| compound | symmetry | functional | result |
|---|---|---|---|
| NiPdIn₄ | I4/mcm | r2SCAN meta-GGA | N(E_F) 0.43 per eV per atom |
| Ba₂IrGa₇ | P-4m2 | r2SCAN meta-GGA | interband imaginary permittivity ε″ at 3 eV 13; interband imaginary permittivity ε″ at 5 eV 7.8 |